hexagonal MnSr3N3 in P6_3/m, boron-for-nitrogen substitution (BN), 1 of 12 replaced | HSE06 hybrid DFT | net magnetic moment of the simulation cell (spin only) 6 μB | largest atomic spin magnetic moment 1.880 μB
spinel In2CdO4 in Fd-3m, zinc-for-indium substitution (ZnIn), 1 of 16 replaced | DFT-LDA | net magnetic moment of the simulation cell (spin only) 1 μB | largest atomic spin magnetic moment 0.110 μB